Calculated properties

formula  method  remark  E_m of the Si–vacancy complex on Ru sites, ∥ [1-100] [eV]  E_m of the Si–vacancy complex on Ru sites, ∥ [11-2-3] [eV]  activation energy for migration of the Si interstitial or interstitialcy along [1-100] [eV]  activation energy for migration of the Si interstitial or interstitialcy along [11-2-3] [eV]
Si transport along the (11-22)/[1-100] symmetric tilt grain boundary in hexagonal close-packed Ru  PBEsol  the same calculation in r2SCAN missed its lab check  1.86  1.59  3.26  2.89